Calculated properties

According to r2SCAN+rVV10, zinc blende AlN with In on 16.7% of the cation sites and Gd on 16.7% of the cation sites (stress-free, one quasi-random Al32In8Gd8N48 cell) has a mean Bader charge on Al atoms of 2.48 e, a mean Bader charge on Gd atoms of 1.85 e, a mean Bader charge on In atoms of 1.48 e and a mean Bader charge on N atoms of -2.21 e. According to r2SCAN+rVV10, layered hexagonal (held flat) AlN with Zn on 16.7% of the cation sites and Hf on 16.7% of the cation sites (clamped to the wurtzite phase's (0001) plane at -1% biaxial strain, one quasi-random Al32Zn8Hf8N48 cell) has a mean Bader charge on Al atoms of 2.52 e, a mean Bader charge on Zn atoms of 1.10 e, a mean Bader charge on Hf atoms of 2.32 e and a mean Bader charge on N atoms of -2.25 e. At the r2SCAN+rVV10 level, zinc-blende-type AlN alloyed with In and Gd at cation fractions of 8.33% and 8.33%, respectively (stress-free, one quasi-random Al40In4Gd4N48 cell) shows a mean Bader charge on Al atoms of 2.49 e, a mean Bader charge on Gd atoms of 1.84 e, a mean Bader charge on In atoms of 1.48 e and a mean Bader charge on N atoms of -2.35 e. At the r2SCAN+rVV10 level, NaCl-type Al₀.₇₅Sc₀.₂₅N with beryllium substituting for 2.08% of the cations and oxygen for 2.08% of the anions (stress-free, one quasi-random Al35Sc12BeN47O cell) shows a mean Bader charge on Al atoms of 2.53 e, a mean Bader charge on Sc atoms of 1.90 e, a mean Bader charge on Be atoms of 1.74 e, a mean Bader charge on N atoms of -2.37 e and a mean Bader charge on O atoms of -1.56 e. At the r2SCAN+rVV10 level, polar orthorhombic (Pca21) ZrO2 with Al on 6.25% of the cation sites and Cl on 3.12% of the anion sites (stress-free, one quasi-random Zr30Al2O62Cl2 cell) shows a mean Bader charge on Al atoms of 2.58 e, a mean Bader charge on Zr atoms of 2.69 e, a mean Bader charge on O atoms of -1.36 e and a mean Bader charge on Cl atoms of -0.77 e. According to r2SCAN+rVV10, polar orthorhombic (Pca21) ZrO2 with Al on 12.5% of the cation sites and compensating vacancies on 3.12% of the O sites (clamped to the polar phase's (001) plane at +2% biaxial strain, in its own lowest orientation, one quasi-random Zr28Al4O62 cell) (remark: the best-oriented polar phase is strongly distorted) has a mean Bader charge on Al atoms of 2.59 e, a mean Bader charge on Zr atoms of 2.68 e and a mean Bader charge on O atoms of -1.38 e. At the r2SCAN+rVV10 level, layered hexagonal (held flat) AlN with Mg on 6.25% of the cation sites and compensating vacancies on 2.08% of the N sites (stress-free, one quasi-random Al45Mg3N47 cell) shows a mean Bader charge on Al atoms of 2.52 e, a mean Bader charge on Mg atoms of 1.70 e and a mean Bader charge on N atoms of -2.52 e.